Simulation summary

We ran rev-vdW-DF2 on HCO adsorbed on Mo(110) precovered with 7.1 F per nm² (1.12 nm² cell) (remark: the layer rearranges into a higher form than its reference, and a lower one may exist) and found that its nearest surface Mo distance from adsorbate C is 2.18 angstrom, its nearest surface Mo distance from adsorbate O is 2.10 angstrom, its C–H bond length in the adsorbate is 1.10 angstrom and its C–O bond length in the adsorbate is 1.40 angstrom.